| crystal | case | method | remark | quadrupole coupling C_Q of ¹⁷O [MHz] |
|---|---|---|---|---|
| amorphous InGaZnO4 | O atom (bonded to 2 In and 2 Zn; 3.55 Å from the defect) at an O vacancy holding two H (charge +2; as one H on metal and a hydroxyl; the missing O was bonded to 3 In and 1 Zn; nearest metals In at 2.0 Å, In at 2.3 Å, In at 2.4 Å, Zn at 2.4 Å and Zn at 3.0 Å) | HSE06 on r2SCAN geometries | such values missed their lab check; a learned potential made the glass | 1.58 |